First-principles data

MS0 gives Nb3VCrN5 (niobium vanadium chromium nitride) (space group No. 160) a net magnetic moment μ of 0.4 μ_B/atom.